Simulation summary

rev-vdW-DF2 predicts that N2H4 adsorbed on Mo(110) precovered with 6.2 I per nm² (1.12 nm² cell) has a shortest N–Mo bond length between adsorbate and surface of 2.24 Å, a d(N–H) in the adsorbate of 1.03 Å and a N–N bond distance in the adsorbate of 1.46 Å.